Calculated properties

r2SCAN run on ScAlGe [C2/m], (100) surface, 8.2 Å film finished: E_vac − E_F = 3.24 eV
r2SCAN run on Ag3Au2(0 0 1) [Immm], 21.5 Å thick film finished: E_vac − E_F = 4.04 eV
HSE12s run on IrCo4Al5 [P4/mmm] finished: mean density of states in a window of roughly ±0.2 eV centred on E_F = 0.230 states/eV per atom
r2SCAN run on Sc2BiS [Pmmn] finished: mean density of states in a window of roughly ±0.4 eV centred on E_F = 0.500 states/eV per atom
r2SCAN run on ordered In0.6Al0.4P0.8As0.2 [Cm] finished: lattice parameter along the a axis = 7.066 Å, lattice constant b = 4.080 Å, c = 16.83 Å, mass per unit volume = 4.129 g/cm^3, average nearest-neighbor distance ⟨d_NN⟩ = 2.446 Å, average distance from P to the nearest atom = 2.423 Å
LDA run on Sc5Si3 [P6_3/mcm], Mo_Sc center (15-fold site), site fraction 1/20 finished: mean density of states in a window of roughly ±0.4 eV centred on E_F = 0.710 states/eV per atom
PBEsol run on BrNaO2(0 1 0) [P2_1/c], 11.3 Å thick film finished: CBM depth below vacuum = 2.85 eV
PET-OMAD-S (machine-learned potential) run on Au2BaCuPt2 [Cccm] finished: incompressibility = 117 GPa